low-density a-InGaZnO4 (ρ = 5.53 g/cm³), O atom (bonded to 3 In and 1 Ga; 2.93 Å from the defect) at interstitial H (charge +1; as a hydroxyl; nearest metals Ga at 2.3 Å, Ga at 2.3 Å, Zn at 2.5 Å, In at 2.9 Å and In at 3.0 Å) / HSE06 on r2SCAN geometries (remark: such values missed their lab check; a learned potential made the glass; includes a lasting rearrangement of the glass) / ¹⁷O NMR quadrupolar coupling parameter C_Q: 3.04 MHz